Computed values

compound, symmetry, system, functional, longest Sn–neighbour distance in the first coordination sphere [Å], change in cell volume [%]
SnSi₇C₈, "Cm, No. 8", under an applied pressure of 6 GPa, r2SCAN, 2.115, -2.646